Task: estimate the r²SCAN+rVV10, against HSE06's band edges result for sulfur at an interstitial site (Sᵢ) in AlHg₂AgSe₄ [I-42m].
Answer: donor transition level below the conduction band minimum 0.60 eV and depth of the defect's deepest level from the nearer band edge 0.38 eV

Q: What does r²SCAN, against HSE06's band edges give for silicon on the germanium site (Si_Ge) in Ge₂SiO₆ [Ibam]?
A: The donor transition level below the conduction band minimum is 5.15 eV and the depth of the defect's deepest level from the nearer band edge is 0.76 eV.

Q: What does r²SCAN, against HSE06's band edges give for interstitial Ni in HgGa4Sb4Te [R3m]?
A: The donor transition level below the conduction band minimum is 0.22 eV and the depth of the defect's deepest level from the nearer band edge is 0.22 eV.

Q: What does r²SCAN, against HSE06's band edges give for interstitial Ni in Ti3W2O12 [Pbcn]?
A: The donor transition level below the conduction band minimum is 0.19 eV and the depth of the defect's deepest level from the nearer band edge is 1.30 eV.

Q: What does r²SCAN, against HSE06's band edges give for chlorine at an interstitial site (Clᵢ) in CdBeGe₂As₄ [I-4]?
A: The donor transition level below the conduction band minimum is 0.48 eV and the depth of the defect's deepest level from the nearer band edge is 0.48 eV.

Q: What does r²SCAN, against HSE06's band edges give for hydrogen at an interstitial site (Hᵢ) in TiPtSr₂O₆ [I4/m]?
A: The donor transition level below the conduction band minimum is 0.31 eV, the depth of the defect's deepest level from the nearer band edge is 0.31 eV, the acceptor ionisation energy (EA − EV) is 2.27 eV and the H⁺ interstitial formation energy at the valence band edge is -0.66 eV.

Q: What does r²SCAN, against HSE06's band edges give for manganese at the iron position (Mn_Fe) in marcasite FeTe₂ [Pnnm]?
A: The donor transition level below the conduction band minimum is 0.83 eV, the depth of the defect's deepest level from the nearer band edge is 0.37 eV, the acceptor ionisation energy (EA − EV) is 0.72 eV, the classical energy barrier to non-radiative capture at the defect is 1.00 eV and the acceptor-related emission peak energy is 0.62 eV.

Q: What does r²SCAN, against HSE06's band edges give for Co on Ga's site in beta-Ga2O3 [C2/m]?
A: The donor transition level below the conduction band minimum is 2.77 eV, the energy depth of the deepest Co-related level is 1.41 eV and the acceptor ionisation energy (EA − EV) is 3.20 eV.